Within HSE, C2H4N4 in Cc is found to have a theoretical E$_g$ of 6.78 eV.
Within r2SCAN+rVV10, monoclinic BiInS in C2/m, monoclinic is found to have a ΔH$_f$ of -0.43 eV/atom.
Within r2SCAN+rVV10, Pb3As2Te2S4 in R-3m is found to have a bulk modulus B$_0$ of 43 GPa.
Within RPBE, a (0 0 1)-oriented surface of orthorhombic BaCu$_2$Ge in Pmmn, orthorhombic is found to have a DFT-RPBE adsorption energy E$_{ads}$ of H of -0.48 eV, a DFT-RPBE adsorption energy E$_{ads}$ of S of -2.26 eV and a ΔE_H* − ΔE_S* (RPBE) of 1.78 eV.